First-principles data

A platinum dopant on a nickel site in Co₃NiSi₄ [R3] (1 in 4) was studied in DFT (r2SCAN), where its ΔE_sub equals 0.64 eV.

A neutral fluorine vacancy in griceite (LiF) (54-atom cell, Li-rich) was studied in DFT-PBEsol, where its E_f equals 1.09 eV.

The (110) surface of zinc-blende ZnS [F-43m] (3.9 Å film) was studied in DFT (r2SCAN) (remark: doubtful: it includes the strain energy of another functional's geometry), where its surface energy equals 0.43 J m-2.

A nitrogen dopant on an oxygen site in quartz-type GeO₂ (16.7% N) was studied in DFT-PBEsol (remark: doubtful), where its largest local magnetic moment (spin contribution) equals 0.310 Bohr magnetons.

ThAsTe [P4/nmm] was studied in DFT-PBEsol, where its volume per atom equals 26.4 Å3/atom.

Within MACE-MPA-0 (machine-learned potential), the (1 1 0) face of FeCo₂Ni₃ [P4mm] (5.2 Å film) is found to have a surface energy of 2.45 J m-2.

Within MACE-MPA-0 (machine-learned potential), the (0 1 0) face of Ni₂GeSi [P2₁/m] (10.1 Å film) is found to have a surface energy of 1.56 J m-2.

An ultrathin sheet of WMoS₂Se₂ [Cm] (2 layers) was studied in DFT-PBEsol (remark: doubtful), where its E_vac − E_CBM equals 3.61 eV.

When Ge3N4 (phase not stated) is measured, the formation enthalpy is -65.3 kJ/mol (298 K). Ge₃N₄ [I4̄3d] was studied in DFT-PBE, where its formation energy per atom equals 0.08 eV atom⁻¹.

A selenium dopant on a chlorine site in Cs₂ClBr [P4/mmm] (1 in 8) was studied in r2SCAN+rVV10 (remark: doubtful: it includes the strain energy of another functional's geometry), where its ΔE_sub equals 3.48 eV.

The (101̄0) face of HfCoGa [P6̄2m] (17.9 Å film) was studied in DFT-PBEsol, where its calculated bandgap energy equals 0.00 eV.

Within DFT-PBEsol, the (100) surface of Ta5NbC6 [C2/m] (4.7 Å film) is found to have an average distance from each atom to its closest neighbor of 2.165 angstrom, a slab thickness between the outermost nuclei of 3.183 angstrom and a shortest interatomic distance of 2.108 angstrom.